First-principles data

compound & space group & theory & volume [Å³ per atom] \\
\hline
PoTe3Y4 & No. 221 & PET-MAD-S 1.6 (machine-learned potential) & 29.8 \\